DFT results

Calculations on CaKSb in P4/nmm with PBEsol yield an index of refraction at 193 nm of 1.004, a 193 nm extinction coefficient of 1.245 and a direction-averaged n(0) of 2.500. With HSE06, we obtain for Ge4C in C2/m a computed band gap Eg of 0.00 eV.